Calculated properties

optB88-vdW//rev-vdW-DF2 predicts that the elementary step RhCl₂* → RhCl* + Cl* on RhAl(110) (Al/Rh termination, I precoverage 4.9 nm⁻²) (supercell area of 1.01 nm²) (remark: this method puts whole depositions too far uphill) has a reaction energy with each species adsorbed separately of -0.48 eV.
HSE06-D3(BJ)//r2SCAN+rVV10 with a CCSD(T) cluster correction gives the reaction C3H7* → H* + C3H6(g) (β-hydride elimination; the group's β H atom goes to the Ge atom that bore the alkyl) at the two atoms of one dimer (Ge-C3H7 and Ge-H) on otherwise H-saturated Ge(001)(2×1) (2.56 nm² supercell) (remark: not checked against measurements) a reaction energy to the separated products of 1.49 eV, a reaction energy with products still adsorbed of 1.18 eV and a desorption energy of the gas-phase product of 0.30 eV.
PBE0-D3(BJ) on r2SCAN+rVV10 geometries predicts that the reaction Hf-O + H2O → Hf-OH + H-O of one molecule with one Hf-O bond in La₂Hf₂O₇ with an amorphous structure (at one typical bond) (remark: the same calculation in r2SCAN+rVV10 missed its lab check on reaction energies; a learned potential made the glass; the search is unsure in glasses with a metal; many such bonds gave no path; the energy may include a settling of the glass) has a reaction energy relative to the gas-phase molecule and the pristine glass (negative = exothermic) of -0.64 eV.
RPBE//rev-vdW-DF2 gives *CH₃CHCH₂ → *CH₂CHCH₂ + *H over Ir(100) (remark: not checked against measurements) a reaction energy with each species adsorbed separately of -0.37 eV.